With r2SCAN meta-GGA, we obtain for Ge2Si (No. 164) (under biaxial strain of +0.75% in the (0001) plane) an ε⊥ (normal to the (0001) plane) of -0.266 %.

With DFT (PBEsol), we obtain for Ta2GaC (R3m) a Debye temperature from elastic constants of 428.2 K.

Calculations on RuWP2 (No. 194) with SOGGA yield a formation energy per atom of -0.49 eV/atom.

With r2SCAN meta-GGA, we obtain for BaCu2GeS3Se (No. 1) (under biaxial strain of +2% in the (100) plane) (remark: without LO-TO splitting) a highest optical phonon frequency at Γ of 380 1/cm.

With DFT (PBEsol), we obtain for In2SnS (No. 122) (under biaxial strain of +0.75% in the (001) plane) a lowest zone-centre optic mode frequency (negative when imaginary) of 37.29 1/cm.

Calculations on CsKBaMnBr6 (P3m1) with r2SCAN meta-GGA yield an electron effective mass m* of 1.36 mₑ.

With M05-2X, we obtain for SrGaTaSe5 (No. 15) a computed direct band gap of 2.459 eV.

Calculations on KF2H (No. 194) with PET-MAD-S 1.6 (machine-learned potential) yield a formation energy per atom of -2.43 eV/atom. Experimentally, KF2H (I4/mcm) has a formation enthalpy of -219.98 kcal/mol (298 K).